formula, space group, theory, largest longitudinal piezoelectric stress constant [C/m2], maximum longitudinal piezoelectric strain constant [pC/N], maximum shear piezoelectric charge constant [pC/N], magnitude of the hydrostatic piezoelectric coefficient d_h [pC/N], longitudinal piezoelectric g constant maximised over direction [mV m/N], maximum k_t² [%]
Li10B14O25Cl2, F23, DFT-r2SCAN, 0.14, 0.8, 1.3, 0.0, 10.7, 0.1
Ga2Te5, Cc, r2SCAN+rVV10 and r2SCAN, 1.00, 68.0, 173, 4.5, 124, 5.3
BaSr3Zr4O12, Pm, DFT-r2SCAN, 0.37, 2.0, 3.9, 0.4, 5.8, 0.1
ZnIn2GeO6, R3, DFT-r2SCAN, 2.79, 12.4, 15.1, 15.9, 66.3, 17.4
MoP2O8, P2_12_12, r2SCAN+rVV10 and r2SCAN, 0.02, 1.1, 5.5, 0.0, 20.8, 0.0
Ba2TmInSe5, Cmc2_1, r2SCAN+rVV10 and r2SCAN, 0.21, 4.1, 6.5, 3.9, 36.2, 0.6
Ag2Cu2TiS4, I-42m, DFT-r2SCAN, 0.26, 7.9, 19.7, 0.0, 97.0, 0.9
Na6ZnS4, P6_3mc, DFT-r2SCAN, 0.44, 11.7, 13.8, 2.6, 148, 4.7
SrLaTa2O3N3, P1, DFT-r2SCAN, 7.33, 47.2, 75.7, 27.8, 55.9, 27.8
ordered inverse spinel Zn2TiO4, -, DFT-r2SCAN, 0.00, 0.0, 0.3, 0.0, 0.0, 0.0
Ga2SiS, I-42d, DFT-r2SCAN, 0.46, 4.3, 8.1, 0.0, 34.3, 1.2
orthorhombic FeGaO3, -, r2SCAN+U and HSE06, 0.63, 4.0, 6.2, 0.6, 26.2, 1.0
CuAu-ordered GaAlAs2, P-4m2, DFT-r2SCAN, 0.17, 1.5, 2.6, 0.0, 14.1, 0.2
BaSrAuBi, F-43m, r2SCAN+rVV10 and r2SCAN, 0.17, 6.3, 10.9, 0.0, 23.4, 0.2
Hg2SnSe4, I-4, r2SCAN+rVV10 and r2SCAN, 0.47, 10.7, 19.6, 0.0, 67.2, 2.1
Ba2YAlS5, Cmc2_1, r2SCAN+rVV10 and r2SCAN, 0.14, 4.7, 10.2, 1.7, 46.6, 0.3